According to DFT-r2SCAN, FePd2Au intermetallic in P4/mmm, #123 has a shear modulus of 46 GPa and a Young's modulus of 128 GPa. According to DFT-r2SCAN, Mg2VO4 in I41/amd has a formation energy of -2.81 eV/atom. At the DFT-r2SCAN level, the neutral S vacancy in Chevrel-phase Mo3S4 shows a change of the net moment by a vacancy of 0.00 μB. According to DFT-r2SCAN, CoAuTe4 (cobalt gold telluride) in P2/m, #10 has a volume of 26.3 Å³/atom.